Computed values

| formula | system | theory | remark | Bader partial charge on the reacting O atom in the transition-state structure [e] | Bader partial charge on the reacting Cl atom in the transition-state structure [e] |
|---|---|---|---|---|---|
| amorphous SiO2 after drying, with exposed, strained Si and a free OH coverage of 1.4 per nm² | reaction SiH3Cl → SiH3* + Cl* (opening one of the surface's Si-O bonds), 1.45 nm² of surface per supercell | r2SCAN+rVV10 | an unconfirmed saddle; one patch of a glass that a learned potential made; the slab has a lower form | -1.68 | -0.76 |